We ran r²SCAN+rVV10 on an N atom (bonded to 2 O of the surface) of reacted NF3 (split into NO (with O from the slab, on O), F (on In and Zn) and 2 × F (on Ga)) on bare amorphous InGaZnO₄ substrate (coverage 0.86 per nm²) (remark: one small patch, and a learned potential made the glass; other products may be lower) and found that its shortest N–O bond length to the surface is 1.14 Å, its distance from N to the farthest surface O atom bonded to it is 1.56 Å and its height h above the top non-H atom of the adsorbate-free slab is -0.1 Å.